Simulation summary

Calculations on S diffusion in bulk fcc Ir with GGA-PBEsol (remark: the same calculation in r2SCAN missed its lab check) yield a diffusion barrier of the S_IrV_Ir pair of 1.97 eV.